First-principles data

r2SCAN predicts that a (10-11) slab of CrRh3 [P6_3/mmc, no. 194] has a γ_surf of 2.57 J/m². r2SCAN gives a (11-23) slab of Al7P7Si2 [R3m, no. 160] a γ_surf of 1.17 J/m². r2SCAN+rVV10 predicts that a (12-32) slab of AsCs3Te3 [R3m, no. 160] has a γ_surf of 0.28 J/m². r2SCAN gives the (101) surface of Ca3AlSb3 [Pnma] a γ_surf of 0.57 J/m². r2SCAN gives the (121) surface of Ag2InAlTe4 [I-4] a γ_surf of 0.39 J/m². r2SCAN predicts that the (11-22) surface of CsTi2SbO6 [P63] has a γ_surf of 0.44 J/m². r2SCAN gives a (112) slab of PbSr2 [Pnma, no. 62] a γ_surf of 0.61 J/m². r2SCAN+rVV10 gives a (102) slab of BiKMg2Se [P2_1/c, no. 14] a γ_surf of 0.40 J/m². r2SCAN predicts that a (001) slab of HfS4Sn2 [Pnma, no. 62] has a γ_surf of 0.17 J/m². r2SCAN predicts that a (110) slab of A15 GeTa3 has a γ_surf of 2.15 J/m². r2SCAN predicts that a (211) slab of B2Ca3O6 [Pnnm, no. 58] has a γ_surf of 0.99 J/m². r2SCAN predicts that the (001) surface of YCoC [Pmmm] has a γ_surf of 2.06 J/m². r2SCAN+rVV10 predicts that a (0001) slab of Br2H2MgSi2 [R-3m, no. 166] has a γ_surf of 0.08 J/m². r2SCAN+rVV10 gives a (100) slab of (C2H6)(CH4)(HCl)2(PBrF2) [P1, no. 1] (remark: perhaps lowered by a distortion) a γ_surf of 0.07 J/m². r2SCAN gives a (10-11) slab of CrF6LiTl2 [P-3m1, no. 164] a γ_surf of 0.26 J/m². r2SCAN gives a (110) slab of As2CuS6TlZn2 [I-42m, no. 121] (remark: may be polar) a γ_surf of 0.44 J/m².